Formula; Space group; Case; Method; Result
Sc2BiO2; I4/mmm; -; SevenNet-0 (machine-learned potential); volume 17.9 Å³ per atom
Hf4O; Pm-3m, No. 221; -; HSE; "density of states within about 0.2 eV of the Fermi level 0.473 states/eV per atom; shear modulus (Hill average) 93.59 GPa; Young's modulus (Hill average) 231.1 GPa; elastic constant C11 231.7 GPa; elastic constant C12 102.1 GPa; elastic constant C44 119.8 GPa"
RbIBrCl; R3m, No. 160; -; SG4; "highest zone-centre vibration of the computed cell 240.9 cm⁻¹; energy of mixing from RbIBr2 and RbICl2 in the R-3m structure 3.272 meV/atom"
In3Al2SbTe6; C2/m, No. 12; -; PET-MAD-S 1.6 (machine-learned potential); volume 29.8 Å³ per atom
BaPdO3; C2/m, No. 12; -; r²SCAN; mean distance from Pd to its 6 nearest neighbours 2.016 Å
Ca2CdO3; Immm; -; DFT-LDA; mean electron effective mass 0.32 electron masses
LuCu4In; F-43m, No. 216; (001) biaxial strain, ε = +2.4%; PET-MAD-S 1.6 (machine-learned potential); volume 15.2 Å³ per atom
Ba2ZnTe2F2; P-4m2, No. 115; +2.25% shear deformation between [001] and [100]; AK13; "mean electronic relative permittivity 4.788; long-wavelength refractive index (mean over directions) 2.188"